{"formula": "Cu2Ga2STe3", "sg": "C2", "case": "+3.6% shear strain between [100] and [010]", "xc": "HSE06", "⟨dNN⟩ [Å]": 2.431, "min. Cu–1NN distance [Å]": 2.318, "first-shell Cu bond distance (max.) [Å]": 2.657}
{"formula": "Rb2KTeH", "sg": "P4/mmm", "xc": "DD-PBE0", "calculated minimum vertical band gap [eV]": 4.338}
{"formula": "LaRuRh2B", "sg": "P4/mmm", "xc": "r2SCAN", "phonon resistivity ρph perpendicular to c at T = 300 K [μΩ-cm]": 22.30, "ρph(300 K) along c [μΩ-cm]": 18.96, "electron-phonon mass enhancement parameter λ": 0.440, "mean free path of electrons at 300 K [nm]": 8.683}
{"formula": "Mg2CdZnO4", "sg": "I-42m", "case": "(001)-plane biaxial strain: +2.4%", "xc": "r2SCAN", "low-frequency dielectric constant": 8}
{"formula": "BiNbO4", "sg": "Pbcn", "xc": "r2SCAN+D3(BJ)", "calculated energy band gap [eV]": 2.8, "experiment": "BiNbO4 (phase not stated): band gap 3.5 eV"}
{"formula": "In5AsSb4", "sg": "Imm2", "xc": "LDA", "remark": "doubtful: it includes the strain energy of another functional's geometry", "enthalpy of formation [eV atom⁻¹]": -0.1}
{"formula": "Mg3ZnO4", "sg": "Pmm2", "case": "(001)-plane biaxial strain: +3%", "xc": "PET-OMat-S (machine-learned potential)", "directionally averaged lattice thermal conductivity κL at 300 K [W/mK]": 14.18, "average lattice thermal conductivity of the isotopically pure crystal at 300 K [W/mK]": 14.53}
{"formula": "GaAl3PSb3", "sg": "Cm", "xc": "PBEsol+D3(BJ)", "direction-averaged hole mass mh (harmonic mean) [m₀]": 0.158}
{"formula": "MgRuNiAl", "sg": "F-43m", "xc": "r2SCAN", "enthalpy of formation [eV atom⁻¹]": -0.4}
{"formula": "Sc3InAlN5", "sg": "I4mm", "xc": "HSE06", "lowest Γ-point phonon frequency excluding acoustic modes (imaginary reported as negative) [cm^-1]": -126.5}
{"formula": "HgZn3STe3", "sg": "P3m1", "case": "(10-10)-plane biaxial strain: +2.4%", "xc": "PBEsol", "lowest Γ-point phonon frequency excluding acoustic modes (imaginary reported as negative) [cm^-1]": 23.76}
{"formula": "Ca2Sn2SbP", "sg": "P4mm", "xc": "r2SCAN", "average volume per atom [Å³ per atom]": 29}
{"formula": "WRuNi2", "sg": "I4/mmm", "xc": "PBEsol", "average volume per atom [Å³ per atom]": 12}
{"formula": "BeZnSi2Sb3P", "sg": "P1", "xc": "PBEsol", "average volume per atom [Å³ per atom]": 23}
{"formula": "ScInW2N6", "sg": "Pm", "case": "(100)-plane biaxial strain: -3%", "xc": "SevenNet-0 (machine-learned potential)", "strain energy per atom [meV atom⁻¹]": 10.53, "mean in-plane normal stress in the tension-positive convention [GPa]": -3.963}
{"formula": "In2Ga2AsP3", "sg": "P3m1", "xc": "HSE06", "average volume per atom [Å³ per atom]": 24}
{"formula": "CdPb3S4", "sg": "R3m", "case": "pressurized to 0.5 GPa", "xc": "SCAN+rVV10", "average volume per atom [Å³ per atom]": 31}
{"formula": "cubic BaZrO3", "sg": "Pm-3m", "xc": "r2SCAN+D3(BJ)-ATM", "maximum zone-centre phonon frequency ω_max of the modelled cell [cm^-1]": 807.8}
{"formula": "La3AlO", "sg": "Pm-3m", "xc": "r2SCAN", "average volume per atom [Å³ per atom]": 25}
{"formula": "HfRh2Ni", "sg": "P4/mmm", "xc": "GAM", "average volume per atom [Å³ per atom]": 15}
{"formula": "Ag4S3O3", "sg": "P1", "case": "-2% biaxial strain in the (100) plane", "xc": "LAK", "calculated minimum vertical band gap [eV]": 0.400}
{"formula": "SiGe3S8", "sg": "I-42m", "xc": "HSE06+D3(BJ)", "enthalpy of formation [eV atom⁻¹]": -0.6}
{"formula": "AlAgCu4", "sg": "F-43m", "xc": "PBEsol", "average volume per atom [Å³ per atom]": 13}
{"formula": "Sn3PbSi2", "sg": "Imm2", "case": "(100)-plane biaxial strain: +1.2%", "xc": "r2SCAN", "DOS near EF (about ±0.2 eV) [states/eV per atom]": 0.067, "strain energy per atom [meV atom⁻¹]": 2.754, "mean in-plane normal stress in the tension-positive convention [GPa]": 1.166}
{"formula": "Rb2PbZnF6", "sg": "Fm-3m", "xc": "HSE06", "calculated minimum vertical band gap [eV]": 6.295}
{"formula": "TiV2Au", "sg": "F-43m", "xc": "SevenNet-0 (machine-learned potential)", "enthalpy of formation [eV atom⁻¹]": -0.1}
{"formula": "L12 Mn3Ge", "sg": "Pm-3m", "case": "uniaxially strained by +1.2% along [001]", "xc": "r2SCAN", "magnetization M [μB per atom]": 2.3, "experiment": "unstrained Mn3Ge (D0_22, I4/mmm): saturation moment per atom 0.23 μB (298 K, composition Mn3.4Ge)"}
{"formula": "Sc2TeS", "sg": "P63/mmc", "xc": "HSE06", "enthalpy of formation [eV atom⁻¹]": -1.7}
{"formula": "BaHfBi2", "sg": "R-3m", "case": "(0001)-plane biaxial strain: -2%", "xc": "MS-PBEl", "DOS near EF (about ±0.2 eV) [states/eV per atom]": 0.245, "Fermi velocity averaged over the Fermi surface [10⁵ m/s]": 6.289, "strain energy per atom [meV atom⁻¹]": 5.785, "mean in-plane normal stress in the tension-positive convention [GPa]": -1.298}
{"formula": "TiW2Ga", "sg": "P4/mmm", "xc": "PBEsol", "calculated energy band gap [eV]": 0.0}
{"formula": "PtHg2Zn3", "sg": "P4/mmm", "xc": "LDA", "remark": "doubtful: it relaxed to a cell whose proportions differ from the given one's by over 8%; without LO-TO splitting", "highest phonon wavenumber at q = 0 (without LO–TO splitting) [cm^-1]": 198}
{"formula": "BeAgVO4", "sg": "I-4", "xc": "PBEsol", "low-frequency dielectric constant": 9}